DFT results

| compound | space group | case | functional | remark | result |
|---|---|---|---|---|---|
| Nb$_{2}$Fe$_{3}$Ni$_{4}$ | C2/m | - | r2SCAN | doubtful: it includes the strain energy of another functional's geometry | E$_{f}$ -0.04 eV per atom |
| Ta$_{3}$Zr$_{2}$Fe$_{2}$ | C2/m | (001)-plane biaxial strain: -1.2% | PET-OMAD-S (machine-learned potential) | - | ΔE vs. the undeformed cell 2.648 meV atom⁻¹; avg. in-plane stress (+ = tension) -2.115 GPa |
| AuCu3-type UAl$_{3}$ | - | under uniaxial strain of +2.25% in the [001] direction | HSEsol | not the ground state; doubtful | lowest zone-centre optic mode frequency (negative when imaginary) 163.3 cm^-1 |
| Na$_{2}$PtC$_{6}$N$_{6}$ | P$\bar{3}$1m | - | HSE06 | - | calculated energy gap 7.22 eV |
| sodium indium bismuth iodide Na2InBiI6 | R3 | +1% biaxial strain parallel to (0001), zero out-of-plane strain | B3PW91 | - | calculated energy gap 2.72 eV |
| Sc4Sb2AsP | P-3m1 | - | HISS | - | calculated energy gap 0.00 eV |
| Sc$_{4}$BiSe$_{3}$ | I4/mmm | - | r2SCAN | - | E$_{f}$ -1.52 eV per atom |
| LiC$_{2}$O$_{2}$ | C2/m | - | GW (G0W0 from r²SCAN) | - | calculated energy gap 5.09 eV |
| Y$_{3}$Pd$_{2}$In$_{7}$ | R$\bar{3}$m | - | MACE-MPA-0 (machine-learned potential) | - | lowest zone-centre optic mode frequency (negative when imaginary) -44.30 cm^-1 |
| BaLaBS4 | C2/m | - | PET-MAD-S 1.6+D3(BJ) (machine-learned potential) | without LO-TO splitting | maximum zone-center phonon frequency (no LO-TO splitting) 860 cm^-1 |
| ScCu3O6 | Cmmm | -1.5% uniaxial strain along [010], other dimensions held | v2-sregTM | - | mean density of states in a window of roughly ±0.2 eV centred on E$_{F}$ 0.659 states/eV per atom |
| LiAlZr2O6 | Pmm2 | - | HSE06@PBE | - | calculated direct gap E$_{g}$,dir 4.287 eV |
| ordered GaSe$_{0.5}$S$_{0.5}$ | R3m | - | r²SCAN+D4 | - | hole effective mass (harmonic mean over directions) 0.411 m_e |
| Li$_{6}$TaBiO$_{8}$ | Fmm2 | under uniaxial strain of -2% in the [010] direction | M06-HF | - | calculated energy gap 10.12 eV |
| CuAgSiSSe$_{2}$ | P2$_{1}$ | - | HSE06 | - | strong optical absorption onset E$_{onset}$ at 10 μm⁻¹ 2.866 eV; optical reflectance for 589 nm light 22.43 %; real part of the complex refractive index at 589 nm 2.800; extinction coefficient at 589 nm 0.001; real part of the complex refractive index at 193 nm 2.385; extinction coefficient at 193 nm 1.449 |
| ZrIr$_{6}$Al | P4/mmm | under uniaxial strain of +2% in the [001] direction | r²SCAN+SOC | - | mean atomic volume 14.9 Å^3/atom |
| SnGe$_{4}$S$_{3}$Te$_{2}$ | R3m | (0001)-plane biaxial strain: +0.8% | PBEsol | - | mean atomic volume 23.0 Å^3/atom |
| hexagonal La$_{2}$O$_{3}$ | P$\bar{3}$m1 | [11$\bar{2}$0], [1$\bar{1}$00] shear strain component = +3.6% | PBEsol | - | ΔE vs. the undeformed cell 2.777 meV atom⁻¹; shear stress 1.550 GPa |
| BNH$_{5}$Br | Cmc2$_{1}$ | constrained to the BNH$_{5}$Cl lattice | HSE06+D3 | - | calculated direct gap E$_{g}$,dir 6.766 eV; 50th-percentile optical transition energy 11.08 eV |
| Ru$_{4}$Ag$_{2}$CuNi$_{5}$ | Cm | ordered, space group Cm, 33% unlike pairs | r2SCAN | - | mean density of states in a window of roughly ±0.4 eV centred on E$_{F}$ 0.867 states/eV per atom; spin polarization ratio near the Fermi energy -27.02 %; largest local magnetic moment (spin contribution) 1.696 μB; total energy with respect to the Cm configuration with 44% unlike-atom pairs 9.067 meV atom⁻¹ |
| NbSn2Se4Te2 | P3m1 | - | TM | doubtful: it includes the strain energy of another functional's geometry | E$_{f}$ -0.28 eV per atom |
| Au$_{2}$NiSn | P4/nmm | - | r2SCAN | - | calculated energy gap 0.00 eV |
| Sc$_{6}$Fe$_{3}$Zn$_{3}$BC$_{2}$ | C2/m | - | N12 | - | mean density of states in a window of roughly ±0.4 eV centred on E$_{F}$ 0.516 states/eV per atom |
| Mg$_{2}$Pd$_{5}$Ag$_{3}$Au$_{2}$ | Cm | under 5 GPa | r2SCAN | - | mean atomic volume 15.6 Å^3/atom |